Simulation summary

[PBEsol] In2O3: In2O3 with 3 O and 1 H added, in charge state −1, structure e63995: energy from the start = -0.39 eV
[r²SCAN+rVV10] BiRu2Mo4Se8 (bismuth ruthenium molybdenum selenide) (P-1, triclinic): density = 7.62 g/cm³, energy above competing phases = 125 meV/atom, cohesive energy = 4.59 eV/atom, states at Fermi level = 0.46 per eV per atom